Calculated properties

formula	space group	system	functional	remark	M_tot(with vacancy) − M_tot(pristine) [μ_B]
monoclinic Sr4GeN4	P2_1/c	neutral vacancy on the nitrogen sublattice	DFT-r2SCAN	unsure	0.00
CuAu6In2	P42/mnm	neutral In vacancy	DFT-r2SCAN	-	0.00
UPt2Ga	P63/mmc	neutral U vacancy	DFT-r2SCAN	-	2.93
Sr3Ag4Zn4	Immm	neutral Sr vacancy	DFT-r2SCAN	-	0.00
tetragonal Ag4TeS5	I4/m	neutral vacancy on the sulfur sublattice	r²SCAN+rVV10	-	0.00
tetragonal BaAg4Te3	P4/mmm	neutral vacancy on the silver sublattice	r²SCAN+rVV10	-	0.00
triclinic Tl2GeS3	P-1	neutral vacancy on the sulfur sublattice	DFT-r2SCAN	-	0.00
orthorhombic CaBi2O5	Pbca	neutral vacancy on the bismuth sublattice	DFT-r2SCAN	-	1
monoclinic Pb6Se5	C2/m	neutral vacancy on the lead sublattice	r²SCAN+rVV10	-	0.00
triclinic CsGeTaS5	P-1	neutral vacancy on the sulfur sublattice	DFT-r2SCAN	-	0.00
orthorhombic Rb2CuTaSe4	Fddd	neutral vacancy on the copper sublattice	DFT-r2SCAN	-	0.41
trigonal BaMg2N2	P-3m1	neutral vacancy on the nitrogen sublattice	DFT-r2SCAN	-	0.00